Relaxed structures from a DFT study of a C dangling bond (backed by three Si, a C adatom over a second-layer C) near the interface of SiO2 on the polar faces of 4H-SiC

They can include metastable forms and reference structures, such as a clean host or a free molecule. Learned potentials proposed many of the starting structures, and made any amorphous part.

A reaction's end (C91FH8O63Si120, net moment 1 μB), relaxed in r2SCAN:
283
Lattice="11.0972 0 0 -0.4268 11.089 0 -0.8096 0.6209 25.9901" pbc="T T T"
C 4.066 4.632 0.496
C 4.935 1.632 0.644
C 3.176 7.623 0.618
C 7.965 1.038 0.728
C 0.977 5.3 0.72
C 6.163 6.86 0.692
C 8.279 9.024 0.695
C 2.322 10.558 0.749
C 10.854 0.11 0.754
C 1.89 2.381 0.75
C 10.017 3.05 0.776
C 7.038 3.887 0.769
C 9.188 6.064 0.81
C 0.187 8.287 0.793
C 5.307 9.814 0.778
Si 3.63 2.897 1.227
Si 2.76 5.852 1.161
Si 6.6 2.173 1.339
Si 5.743 5.127 1.285
Si 7.858 7.318 1.345
Si 4.883 8.083 1.324
Si 1.901 8.816 1.332
Si 7.037 10.319 1.263
Si 1.463 0.66 1.368
Si 0.61 3.578 1.374
Si 8.742 4.315 1.384
Si -0.22 6.584 1.426
Si 9.987 9.498 1.367
Si 4.037 11.041 1.355
Si 9.637 1.363 1.486
C 2.758 5.843 3.118
C 1.474 0.669 3.249
C 6.601 2.152 3.228
C 3.626 2.899 3.156
C 5.736 5.111 3.187
C 7.882 7.319 3.228
C 4.886 8.071 3.209
C 1.912 8.805 3.221
C 10.005 9.522 3.249
C 7.04 10.312 3.185
C 4.041 11.036 3.234
C 9.607 1.389 3.322
C 0.624 3.61 3.253
C 8.742 4.356 3.257
C -0.215 6.572 3.28
Si 3.191 1.179 3.846
Si 5.318 3.388 3.835
Si 2.346 4.126 3.812
Si 7.445 5.595 3.849
Si 4.457 6.34 3.816
Si 1.503 7.073 3.841
Si 6.599 8.572 3.83
Si 6.178 0.431 3.855
Si 0.216 1.897 3.911
Si 8.305 2.634 3.885
Si 10.451 4.845 3.884
Si 9.588 7.805 3.88
Si 3.614 9.307 3.854
Si 0.625 10.027 3.868
Si 8.733 10.753 3.89
C 3.192 1.175 5.748
C 5.323 3.384 5.737
C 2.349 4.128 5.725
C 7.452 5.599 5.743
C 4.466 6.344 5.723
C 1.5 7.076 5.738
C 6.601 8.569 5.732
C 3.618 9.306 5.748
C 6.18 0.424 5.751
C 0.208 1.9 5.786
C 8.306 2.637 5.767
C 10.45 4.853 5.765
C 9.592 7.812 5.764
C 0.629 10.032 5.762
C 8.732 10.762 5.773
Si 1.489 0.67 6.391
Si 9.588 1.403 6.386
Si 6.597 2.146 6.38
Si 3.621 2.896 6.372
Si 0.645 3.631 6.377
Si 8.737 4.366 6.374
Si 5.743 5.112 6.362
Si 2.772 5.848 6.37
Si -0.21 6.583 6.367
Si 7.876 7.33 6.363
Si 4.895 8.07 6.363
Si 1.918 8.802 6.376
Si 10.018 9.538 6.39
Si 7.025 10.283 6.391
Si 4.046 11.029 6.379
C -0.207 6.591 8.246
C 7.876 7.336 8.243
C 1.487 0.674 8.279
C 9.587 1.406 8.263
C 6.596 2.143 8.27
C 3.624 2.892 8.267
C 0.648 3.633 8.258
C 8.743 4.367 8.253
C 5.745 5.114 8.252
C 2.773 5.85 8.264
C 4.899 8.072 8.259
C 1.92 8.806 8.264
C 10.018 9.547 8.273
C 7.026 10.287 8.284
C 4.047 11.028 8.275
Si 9.17 6.112 8.845
Si 7.885 0.925 8.918
Si 4.892 1.66 8.927
Si 1.923 2.404 8.905
Si 10.04 3.124 8.871
Si 7.023 3.872 8.869
Si 4.044 4.613 8.903
Si 1.067 5.356 8.895
Si 6.175 6.84 8.889
Si 3.2 7.575 8.904
Si 0.21 8.318 8.884
Si 8.307 9.053 8.903
Si 5.32 9.793 8.917
Si 2.343 10.532 8.903
Si -0.656 11.277 8.904
C 10.054 3.118 10.748
C 7.029 3.869 10.742
C 9.174 6.12 10.705
C 7.888 0.93 10.829
C 4.888 1.659 10.848
C 1.927 2.409 10.799
C 4.045 4.613 10.803
C 1.07 5.356 10.794
C 6.174 6.841 10.785
C 3.205 7.581 10.811
C 0.21 8.326 10.764
C 8.305 9.052 10.802
C 5.32 9.795 10.824
C 2.34 10.538 10.791
C -0.661 11.289 10.799
Si 8.768 4.376 11.244
Si 1.484 0.686 11.4
Si 6.604 2.165 11.445
Si 0.643 3.625 11.424
Si 5.766 5.104 11.384
Si 2.778 5.855 11.437
Si -0.227 6.597 11.358
Si 7.888 7.307 11.399
Si 1.911 8.818 11.407
Si 10.024 9.556 11.395
Si 7.029 10.288 11.449
Si 9.593 1.435 11.465
Si 3.612 2.905 11.482
Si 4.91 8.073 11.464
Si 4.032 11.01 11.474
C 8.819 4.381 13.026
C 5.783 5.093 13.247
C -0.229 6.598 13.222
C 1.48 0.69 13.256
C 0.642 3.622 13.334
C 2.794 5.875 13.341
C 7.898 7.279 13.302
C 1.897 8.826 13.282
C 10.024 9.564 13.265
C 7.026 10.291 13.343
C 6.595 2.169 13.352
C 3.598 2.922 13.441
C 4.924 8.069 13.41
C 4.023 10.991 13.401
C 9.583 1.457 13.458
Si 10.433 4.877 13.825
Si 7.548 5.465 13.827
Si 9.613 7.816 13.839
Si 8.291 2.825 13.904
Si 4.545 6.314 13.921
Si 1.449 7.107 13.868
Si 0.625 10.061 13.882
Si 6.164 0.436 13.968
Si 3.167 1.158 13.959
Si 0.239 1.898 13.981
Si 5.339 3.422 13.967
Si 2.286 4.199 14.015
Si 6.664 8.54 13.976
Si 3.563 9.233 14.036
Si 8.739 10.773 13.951
C 8.01 4.205 15.22
H 10.357 4.918 15.305
H 1.252 7.155 15.312
O 9.553 7.927 15.473
O 0.667 10.237 15.528
O 6.059 0.486 15.585
O 2.957 1.042 15.591
O 0.439 1.697 15.644
O 5.402 3.632 15.61
O 2.002 4.481 15.627
O 4.765 6.174 15.555
O 6.993 8.555 15.608
O 8.749 10.495 15.582
O 3.32 8.951 15.652
Si 8.498 8.979 16.143
Si 1.526 0.571 16.221
F 8.125 4.266 16.528
Si 5.115 4.93 16.55
H 10.347 1.831 17.089
Si 2.338 5.138 17.081
O 2.391 6.757 17.076
Si 3.048 8.246 17.109
Si 6.178 0.758 17.164
O 7.399 1.785 17.392
O 3.808 4.577 17.43
O 6.155 5.34 17.715
O 8.756 8.897 17.71
O 1.631 0.427 17.821
O 4.831 1.456 17.757
O 4.502 8.162 17.799
O 6.023 10.395 17.843
O 9.983 1.562 17.942
O 2.059 9.113 18.056
O 1.428 4.587 18.301
Si 8.569 2.108 18.464
Si 5.538 9.065 18.636
O 8.661 3.686 18.817
O 8.882 6.442 18.789
Si 1.446 10.332 18.933
Si 8.357 7.969 18.97
Si 4.483 2.224 19.15
O 6.746 8.082 19.059
O 2.91 2.592 19.262
Si 5.777 5.067 19.305
O 5.401 3.501 19.431
Si 1.809 3.711 19.631
Si 8.607 5.074 19.634
O 0.026 10.027 19.633
O 8.165 1.269 19.789
H 4.715 5.943 19.789
O 4.813 9.566 19.976
O 0.431 3.055 20.176
O 7.106 5.271 20.214
O 2.464 10.665 20.171
O 4.905 1.179 20.303
O 9.017 8.604 20.291
Si 4.018 10.771 20.674
O 9.706 4.927 20.809
Si 10.088 9.684 20.828
O 2.398 4.631 20.86
Si 8.664 1.114 21.31
Si -0.578 3.62 21.329
O 9.286 10.968 21.399
O 9.469 2.466 21.719
O 1.046 6.668 21.754
O -0.198 9.005 22.054
O 7.337 0.897 22.231
Si 1.639 5.216 22.176
O 4.491 10.662 22.223
O 0.403 4.185 22.517
Si 0.207 7.623 22.754
Si 5.602 11.498 23.074
O 9.967 6.807 23.21
O 2.535 5.485 23.498
O 5.216 1.551 23.844
O 1.16 7.904 24.04
O 8.838 4.46 24.093
O 4.128 3.694 24.224
O 9.774 2.034 24.31
O 5.082 5.988 24.303
O 3.947 8.186 24.262
O 6.691 8.232 24.274
O 2.389 10.115 24.327
O 8.701 10.38 24.329
O 6.14 10.624 24.31
O 0 11.229 24.328
O 2.617 1.587 24.364
Si 9.595 5.877 24.469
Si 3.684 5.169 24.599
Si 4.074 2.2 24.752
Si 5.329 7.509 24.813
Si 2.451 8.56 24.759
Si 7.316 9.662 24.832
Si 1.5 11.318 24.897
Si 9.634 11.625 24.879
Si 8.803 3.121 25.038
O 7.453 2.135 25.319
O -0.087 5.661 25.281
O 8.552 6.759 25.353
H 0.999 3.015 25.645
H 6.261 4.496 25.664
H -0.642 8.861 25.687
H 4.465 10.446 25.676

A reaction's end (C91FH8O63Si120, net moment 1 μB), relaxed in HSE06:
283
Lattice="11.0972 0 0 -0.4268 11.089 0 -0.8096 0.6209 25.9901" pbc="T T T"
C 4.059 4.635 0.515
C 3.166 7.625 0.636
C 7.963 1.049 0.742
C 4.935 1.634 0.656
C 0.968 5.301 0.732
C 6.153 6.864 0.712
C 8.271 9.033 0.71
C 10.85 0.115 0.778
C 1.886 2.382 0.771
C 10.013 3.053 0.802
C 7.031 3.892 0.789
C 9.183 6.069 0.813
C 0.181 8.291 0.815
C 5.304 9.818 0.79
C 2.317 10.562 0.77
Si 3.627 2.898 1.242
Si 2.75 5.852 1.179
Si 5.735 5.131 1.302
Si 4.874 8.087 1.339
Si 7.033 10.329 1.279
Si 1.458 0.663 1.391
Si 6.596 2.177 1.36
Si 0.606 3.58 1.395
Si 8.736 4.321 1.399
Si -0.227 6.586 1.444
Si 7.852 7.323 1.355
Si 1.894 8.82 1.352
Si 9.979 9.501 1.385
Si 4.034 11.044 1.369
Si 9.632 1.366 1.508
C 2.749 5.843 3.13
C 6.593 2.152 3.244
C 3.62 2.899 3.168
C 5.726 5.112 3.201
C 7.874 7.32 3.238
C 4.876 8.073 3.222
C 1.904 8.806 3.238
C 7.033 10.314 3.197
C 4.034 11.037 3.247
C 1.468 0.669 3.268
C 9.601 1.389 3.341
C 0.618 3.61 3.271
C 8.735 4.358 3.27
C -0.223 6.572 3.296
C 9.998 9.522 3.265
Si 5.309 3.388 3.847
Si 2.341 4.126 3.825
Si 4.447 6.342 3.826
Si 6.591 8.573 3.837
Si 6.17 0.43 3.865
Si 3.184 1.179 3.86
Si 0.21 1.896 3.926
Si 8.297 2.634 3.895
Si 10.444 4.845 3.896
Si 7.436 5.596 3.857
Si 1.496 7.072 3.854
Si 9.58 7.805 3.891
Si 3.605 9.308 3.868
Si 0.617 10.026 3.883
Si 8.724 10.751 3.903
C 5.312 3.381 5.745
C 2.343 4.126 5.735
C 7.441 5.596 5.748
C 4.452 6.343 5.729
C 1.493 7.073 5.748
C 6.589 8.566 5.736
C 6.169 0.418 5.756
C 3.183 1.173 5.76
C 0.2 1.897 5.798
C 8.296 2.633 5.774
C 10.442 4.849 5.773
C 9.583 7.808 5.772
C 3.607 9.304 5.76
C 0.62 10.029 5.776
C 8.723 10.755 5.782
Si 1.481 0.668 6.402
Si 9.578 1.396 6.386
Si 6.584 2.138 6.378
Si 3.612 2.893 6.386
Si 0.639 3.629 6.381
Si 8.726 4.362 6.374
Si 5.728 5.111 6.36
Si 2.762 5.844 6.381
Si -0.217 6.579 6.371
Si 7.863 7.328 6.362
Si 4.883 8.067 6.369
Si 1.907 8.798 6.388
Si 10.009 9.532 6.398
Si 7.014 10.278 6.395
Si 4.036 11.027 6.389
C 5.726 5.112 8.243
C -0.213 6.583 8.247
C 7.861 7.334 8.237
C 1.479 0.671 8.29
C 9.576 1.394 8.258
C 6.58 2.128 8.26
C 3.613 2.886 8.282
C 0.643 3.629 8.259
C 8.73 4.359 8.252
C 2.758 5.843 8.277
C 4.886 8.065 8.262
C 1.907 8.798 8.277
C 10.011 9.537 8.28
C 7.013 10.281 8.285
C 4.034 11.022 8.283
Si 6.992 3.86 8.836
Si 9.161 6.115 8.826
Si 7.873 0.919 8.913
Si 4.881 1.652 8.936
Si 1.91 2.402 8.921
Si 10.038 3.109 8.851
Si 4.032 4.609 8.913
Si 1.053 5.348 8.909
Si 6.162 6.833 8.885
Si 3.188 7.567 8.913
Si 0.198 8.303 8.897
Si 8.296 9.048 8.899
Si 5.307 9.785 8.918
Si 2.331 10.524 8.912
Si -0.664 11.268 8.904
C 10.049 3.098 10.716
C 6.985 3.849 10.69
C 9.16 6.119 10.677
C 7.877 0.924 10.821
C 1.908 2.41 10.824
C 4.035 4.608 10.816
C 1.051 5.344 10.816
C 6.163 6.832 10.779
C 3.192 7.568 10.816
C 0.193 8.297 10.785
C 8.294 9.047 10.791
C 5.307 9.784 10.82
C 2.327 10.525 10.798
C -0.669 11.276 10.793
C 4.878 1.649 10.861
Si 8.73 4.357 11.101
Si 1.471 0.676 11.402
Si 9.587 1.423 11.448
Si 6.601 2.162 11.445
Si 5.765 5.094 11.38
Si -0.256 6.565 11.391
Si 7.878 7.303 11.38
Si 1.896 8.8 11.414
Si 10.012 9.544 11.389
Si 7.017 10.281 11.434
Si 3.601 2.9 11.494
Si 0.608 3.622 11.452
Si 2.764 5.844 11.45
Si 4.898 8.061 11.46
Si 4.02 10.997 11.476
C 8.738 4.336 12.842
C 1.474 0.677 13.257
C 5.808 5.081 13.256
C -0.284 6.537 13.288
C 7.896 7.274 13.273
C 1.876 8.796 13.285
C 10.015 9.557 13.255
C 7.017 10.281 13.32
C 9.584 1.446 13.421
C 6.613 2.172 13.374
C 3.585 2.917 13.448
C 0.573 3.624 13.404
C 2.784 5.858 13.352
C 4.916 8.055 13.398
C 4.016 10.977 13.397
Si 10.23 4.802 13.821
Si 7.607 5.457 13.772
Si 9.592 7.817 13.841
Si 8.344 2.844 13.858
Si 4.551 6.3 13.92
Si 1.424 7.072 13.893
Si 0.616 10.045 13.877
Si 8.727 10.77 13.923
Si 6.164 0.425 13.963
Si 3.16 1.145 13.955
Si 0.226 1.872 13.989
Si 5.345 3.414 13.958
Si 2.261 4.191 14.04
Si 6.657 8.531 13.955
Si 3.551 9.213 14.031
C 8.704 4.394 15.048
H 1.265 7.142 15.338
O 4.806 6.164 15.542
O 9.525 7.956 15.463
O 0.666 10.215 15.519
O 6.062 0.443 15.577
O 2.95 1.024 15.582
O 0.428 1.657 15.644
O 5.503 3.633 15.583
O 6.982 8.567 15.582
O 3.318 8.933 15.645
O 8.727 10.517 15.552
O 2.052 4.45 15.653
Si 8.477 9.008 16.121
Si 1.527 0.542 16.213
H 9.857 5.097 16.407
Si 5.185 4.917 16.52
F -0.414 5.491 16.636
Si 6.211 0.749 17.144
H 10.403 1.801 17.088
Si 2.39 5.125 17.097
O 2.435 6.742 17.074
Si 3.064 8.236 17.107
O 7.443 1.77 17.324
O 3.884 4.587 17.412
O 4.877 1.466 17.733
O 6.272 5.278 17.651
O 8.735 8.951 17.687
O 4.521 8.184 17.788
O 1.222 11.491 17.811
O 10.013 1.561 17.936
O 6.044 10.406 17.863
O 2.073 9.095 18.057
Si 8.603 2.171 18.375
O 1.541 4.575 18.353
O 8.707 3.791 18.496
Si 5.559 9.066 18.638
O 8.927 6.494 18.727
Si 8.375 7.998 18.937
Si 1.475 10.319 18.931
O 6.765 8.076 19.041
Si 4.557 2.211 19.14
Si 5.876 5.032 19.244
O 2.998 2.587 19.304
O 5.485 3.478 19.408
Si 8.69 5.077 19.482
Si 1.9 3.7 19.672
H 4.827 5.928 19.721
O 0.067 10.024 19.653
O 8.182 1.472 19.774
O 4.846 9.54 19.992
O 7.215 5.217 20.135
O 0.54 3.002 20.206
O 2.509 10.664 20.151
O 4.982 1.147 20.269
O 9.031 8.618 20.26
O 9.788 4.851 20.637
Si 4.057 10.761 20.664
Si 10.088 9.699 20.812
O 2.447 4.645 20.901
Si 8.676 1.174 21.275
Si -0.513 3.602 21.292
O 9.255 10.991 21.314
O 9.538 2.469 21.74
O 1.062 6.697 21.768
O -0.242 9.012 22.064
O 7.35 0.94 22.2
Si 1.655 5.244 22.186
O 4.517 10.685 22.217
O 0.407 4.225 22.494
Si 0.197 7.637 22.76
Si 5.625 11.533 23.058
O 9.976 6.793 23.222
O 2.527 5.499 23.526
O 5.225 1.572 23.838
O 1.144 7.928 24.047
O 8.831 4.465 24.13
O 4.121 3.703 24.243
O 9.757 2.035 24.34
O 5.073 5.997 24.327
O 3.932 8.188 24.286
O 6.673 8.252 24.303
O 6.167 10.657 24.292
O 2.628 1.586 24.383
O 2.381 10.121 24.352
O 8.711 10.38 24.359
O -0.001 11.254 24.352
Si 9.593 5.88 24.49
Si 3.679 5.176 24.62
Si 4.083 2.205 24.76
Si 5.314 7.519 24.835
Si 2.437 8.566 24.776
Si 7.312 9.68 24.845
Si 1.499 11.327 24.919
Si 9.632 11.632 24.906
Si 8.797 3.125 25.069
O -0.098 5.67 25.312
O 7.446 2.147 25.357
O 8.556 6.767 25.372
H 0.994 3.012 25.668
H 6.252 4.5 25.685
H -0.648 8.866 25.71
H 4.465 10.45 25.688

A reaction's end (C91FH8O63Si120, net moment 1 μB), relaxed in HSE06:
283
Lattice="11.0972 0 0 -0.4268 11.089 0 -0.8096 0.6209 25.9901" pbc="T T T"
C 4.06 4.631 0.509
C 3.169 7.624 0.634
C 7.964 1.045 0.742
C 4.934 1.631 0.661
C 0.97 5.299 0.732
C 6.156 6.861 0.71
C 8.272 9.029 0.712
C 10.85 0.114 0.777
C 1.887 2.381 0.771
C 10.014 3.051 0.801
C 7.034 3.889 0.787
C 9.185 6.066 0.817
C 0.183 8.289 0.812
C 5.305 9.816 0.792
C 2.318 10.56 0.77
Si 3.628 2.897 1.242
Si 2.753 5.851 1.177
Si 5.737 5.128 1.299
Si 4.877 8.085 1.339
Si 1.896 8.818 1.349
Si 7.034 10.326 1.281
Si 1.459 0.662 1.389
Si 6.598 2.175 1.36
Si 0.608 3.579 1.395
Si 8.738 4.319 1.401
Si -0.225 6.584 1.444
Si 7.854 7.32 1.357
Si 9.981 9.499 1.384
Si 4.035 11.042 1.371
Si 9.633 1.365 1.508
C 2.754 5.843 3.128
C 6.598 2.153 3.244
C 3.624 2.899 3.167
C 5.731 5.112 3.199
C 7.878 7.32 3.239
C 4.881 8.072 3.221
C 1.908 8.806 3.235
C 7.037 10.314 3.199
C 4.039 11.037 3.248
C 1.47 0.669 3.266
C 9.604 1.39 3.341
C 0.621 3.61 3.27
C 8.738 4.358 3.271
C -0.219 6.573 3.295
C 10.001 9.522 3.264
Si 5.314 3.389 3.846
Si 2.344 4.127 3.823
Si 4.453 6.341 3.825
Si 6.596 8.573 3.838
Si 6.175 0.432 3.867
Si 3.188 1.18 3.857
Si 0.213 1.897 3.924
Si 8.301 2.635 3.896
Si 10.447 4.845 3.896
Si 7.44 5.596 3.858
Si 1.5 7.073 3.852
Si 9.584 7.805 3.89
Si 3.611 9.307 3.865
Si 0.621 10.027 3.88
Si 8.728 10.753 3.903
C 5.32 3.384 5.744
C 2.346 4.128 5.732
C 7.448 5.599 5.749
C 4.462 6.344 5.728
C 1.498 7.075 5.745
C 6.597 8.569 5.737
C 6.177 0.424 5.758
C 3.189 1.175 5.755
C 0.205 1.9 5.795
C 8.302 2.637 5.775
C 10.447 4.853 5.772
C 9.589 7.811 5.771
C 3.615 9.306 5.755
C 0.625 10.031 5.77
C 8.728 10.761 5.782
Si 1.486 0.669 6.396
Si 9.584 1.402 6.39
Si 6.593 2.146 6.384
Si 3.618 2.895 6.377
Si 0.642 3.631 6.38
Si 8.733 4.365 6.377
Si 5.739 5.112 6.365
Si 2.769 5.847 6.374
Si -0.213 6.582 6.37
Si 7.871 7.33 6.365
Si 4.892 8.07 6.366
Si 1.914 8.802 6.38
Si 10.014 9.537 6.394
Si 7.021 10.282 6.396
Si 4.043 11.029 6.384
C -0.209 6.59 8.246
C 7.872 7.336 8.242
C 1.484 0.673 8.28
C 9.583 1.404 8.263
C 6.592 2.141 8.271
C 3.621 2.89 8.267
C 0.646 3.632 8.258
C 8.74 4.365 8.253
C 5.742 5.113 8.252
C 2.77 5.849 8.264
C 4.896 8.071 8.259
C 1.917 8.805 8.265
C 10.014 9.546 8.275
C 7.022 10.286 8.286
C 4.043 11.027 8.276
Si 9.167 6.112 8.838
Si 7.882 0.923 8.917
Si 4.888 1.658 8.927
Si 1.92 2.403 8.903
Si 10.037 3.121 8.867
Si 7.019 3.87 8.864
Si 4.04 4.612 8.901
Si 1.065 5.354 8.892
Si 6.171 6.839 8.886
Si 3.197 7.573 8.902
Si 0.207 8.317 8.881
Si 8.303 9.051 8.901
Si 5.316 9.791 8.916
Si 2.34 10.53 8.902
Si -0.659 11.276 8.902
C 10.052 3.113 10.739
C 7.025 3.866 10.734
C 9.171 6.119 10.695
C 7.885 0.928 10.824
C 4.884 1.656 10.844
C 1.925 2.407 10.794
C 4.042 4.61 10.796
C 1.068 5.353 10.788
C 6.17 6.839 10.778
C 3.202 7.579 10.805
C 0.208 8.323 10.758
C 8.301 9.05 10.796
C 5.316 9.793 10.82
C 2.338 10.536 10.787
C -0.665 11.287 10.793
Si 8.766 4.374 11.225
Si -0.229 6.594 11.346
Si 1.48 0.684 11.39
Si 6.6 2.163 11.436
Si 0.64 3.622 11.416
Si 5.763 5.102 11.372
Si 2.776 5.852 11.427
Si 7.885 7.304 11.388
Si 1.909 8.815 11.398
Si 10.021 9.553 11.383
Si 7.026 10.286 11.44
Si 9.589 1.432 11.459
Si 3.609 2.903 11.476
Si 4.907 8.07 11.457
Si 4.028 11.007 11.469
C 8.817 4.377 13.004
C 1.476 0.688 13.244
C 5.781 5.091 13.232
C -0.231 6.593 13.206
C 6.592 2.166 13.339
C 0.638 3.617 13.322
C 2.793 5.872 13.327
C 7.896 7.271 13.286
C 1.894 8.822 13.27
C 10.02 9.56 13.25
C 7.022 10.288 13.331
C 9.577 1.454 13.446
C 3.594 2.92 13.431
C 4.921 8.067 13.398
C 4.019 10.987 13.394
Si 10.428 4.873 13.806
Si 7.547 5.458 13.804
Si 9.611 7.811 13.819
Si 3.16 1.155 13.947
Si 8.288 2.825 13.881
Si 4.543 6.311 13.905
Si 1.446 7.102 13.851
Si 0.621 10.058 13.866
Si 8.736 10.766 13.937
Si 6.161 0.436 13.958
Si 0.234 1.893 13.969
Si 5.338 3.422 13.951
Si 2.281 4.198 14.002
Si 6.664 8.535 13.957
Si 3.559 9.229 14.025
C 8.015 4.203 15.193
H 10.344 4.917 15.284
H 1.25 7.147 15.295
O 4.765 6.17 15.535
O 9.552 7.916 15.45
O 0.662 10.233 15.507
O 6.063 0.496 15.575
O 2.944 1.038 15.575
O 0.43 1.687 15.628
O 5.402 3.636 15.59
O 1.991 4.486 15.61
O 6.996 8.545 15.585
O 3.315 8.945 15.64
O 8.748 10.479 15.562
Si 8.498 8.964 16.119
Si 1.516 0.562 16.202
F 8.114 4.262 16.491
Si 5.109 4.928 16.531
H 10.337 1.836 17.076
Si 2.333 5.142 17.061
O 2.387 6.758 17.053
Si 3.038 8.247 17.096
Si 6.172 0.758 17.154
O 7.398 1.77 17.397
O 3.8 4.579 17.403
O 4.83 1.463 17.745
O 6.142 5.33 17.701
O 8.749 8.871 17.685
O 4.483 8.174 17.801
O 6.001 10.394 17.829
O 1.195 11.498 17.801
O 9.98 1.578 17.932
O 2.039 9.101 18.04
O 1.431 4.6 18.289
Si 8.567 2.108 18.46
Si 5.529 9.07 18.631
O 8.644 3.688 18.801
O 8.869 6.435 18.796
Si 1.439 10.322 18.92
Si 8.348 7.963 18.956
O 6.739 8.089 19.045
Si 4.468 2.226 19.135
O 2.898 2.599 19.242
Si 5.761 5.064 19.289
O 5.379 3.503 19.422
Si 1.806 3.722 19.616
Si 8.588 5.065 19.632
O 0.028 10.025 19.637
O 8.18 1.274 19.791
H 4.701 5.946 19.77
O 4.823 9.574 19.978
O 2.467 10.651 20.149
O 0.426 3.072 20.156
O 7.086 5.263 20.202
O 4.882 1.183 20.288
O 9.012 8.605 20.267
Si 4.013 10.774 20.664
O 2.395 4.633 20.849
O 9.677 4.903 20.811
Si 10.084 9.672 20.822
Si 8.67 1.105 21.309
Si -0.578 3.612 21.32
O 9.275 10.948 21.397
O 9.495 2.441 21.723
O 1.048 6.658 21.766
O -0.213 8.98 22.046
O 7.336 0.902 22.225
Si 1.643 5.205 22.172
O 4.488 10.681 22.212
O 0.407 4.176 22.501
Si 0.207 7.611 22.762
Si 5.602 11.504 23.069
O 9.976 6.793 23.233
O 2.538 5.457 23.498
O 5.216 1.548 23.853
O 1.165 7.905 24.04
O 8.834 4.459 24.127
O 4.144 3.693 24.25
O 9.759 2.033 24.336
O 5.07 5.995 24.32
O 3.941 8.193 24.285
O 6.684 8.235 24.304
O 2.375 10.117 24.349
O 6.142 10.624 24.3
O 2.623 1.586 24.387
O 8.7 10.383 24.36
O -0.004 11.245 24.354
Si 9.594 5.874 24.494
Si 3.682 5.164 24.61
Si 4.08 2.197 24.767
Si 5.319 7.513 24.834
Si 2.444 8.563 24.774
Si 7.309 9.669 24.848
Si 1.496 11.324 24.919
Si 9.629 11.63 24.906
Si 8.798 3.12 25.068
O -0.095 5.664 25.312
O 7.45 2.139 25.356
O 8.556 6.758 25.377
H 0.996 3.012 25.667
H 6.255 4.496 25.683
H -0.647 8.864 25.708
H 4.467 10.449 25.69
